Calculated properties

r²SCAN predicts that rhombohedral ordered In₁.₅Al₀.₅S₃ (R3) has a hole mass (harmonic mean over directions) of 0.710 m_e.
GGA-PBEsol gives the (110) surface of zinc blende boron monophosphide (20.8 Å thick layer) an electron affinity of 5.21 eV.
optB86b-vdW gives a slab model of the (100) surface of titanium monosilicide (t ≈ 7 Å, outermost Ti atoms replaced with Zr) a density of states within about 0.2 eV of the Fermi level of 0.521 states/eV per atom.
HSE gives Ba substituting for Na in NaH (I4/mmm) (under +1% of biaxial strain in the (001) plane, 1 in 16) a computed widest gap near the Fermi level of 3.670 eV and a computed gap between filled and empty levels of 0.000 eV.
DFT-LDA predicts that a slab model of the (110) surface of magnesium monoxide (thickness: approx. 14 Å) has an ionization energy of 4.69 eV.
GGA-PBE gives the (110) surface of chalcopyrite silver indium disulfide (I4̄2d) (8.4 Å thick layer) an ionization energy of 5.84 eV.
PET-OMat-S (machine-learned potential) predicts that cubic ordered BaSe₀.₂₅S₀.₇₅ (Pm3̄m) has a transverse speed of sound in a polycrystal of 2.314 km/s and an elastic Debye temperature of 234.9 K.
DFT-LDA gives orthorhombic Al₂NP (Pmn2₁) a volume of 14.2 Å³/atom.